α-quartz SiO2(0001) with 9.7 geminal silanols per nm², reaction O-H* + Si2Cl6 → O-Si(SiCl3)Cl2* + HCl (first ligand exchange; SiCl3 = trichlorosilyl), 1.44 nm² supercell
functional: HSE06-D3(BJ)//r2SCAN+rVV10
remark: r2SCAN+rVV10 missed its lab check on barriers; a higher saddle may lie on the way; the saddle covers only part of the step
activation barrier from the adsorbed state: 0.92 eV
transition-state energy relative to the separated reactants: 0.35 eV
reverse barrier from the adsorbed products: 0.95 eV
overall energy barrier including desorption (largest rise from any state to a later one): 0.92 eV